First-principles data

CrIn2Se4 [Imma] by HSE => N(E) within ~0.4 eV of EF 0.198 states/eV per atom, DOS spin polarization near EF 18.28 %, largest on-site spin moment 3.444 μ_B
Co4 Hf3 Si6 Zr3 [Amm2], point defect Ru(Co) (site 2 of 2), substitution level 1/12 by r2SCAN+rVV10 => N(E) within ~0.4 eV of EF 0.688 states/eV per atom
Pd8 Se1 Zn2 [P4/mmm], point defect V(Se)⁰, periodic cell with 44 atoms by r²SCAN => N(E) within ~0.4 eV of EF 0.729 states/eV per atom
AlB2-type TiB2 [P6/mmm], point defect Ir(Ti), substitution level 1/8 by DFT-LDA => N(E) within ~0.4 eV of EF 0.248 states/eV per atom